Calculations on ordered BaTe₀.₂₅Se₀.₇₅ in R-3m with DFT-r2SCAN yield an E_f of -2.3 eV atom⁻¹.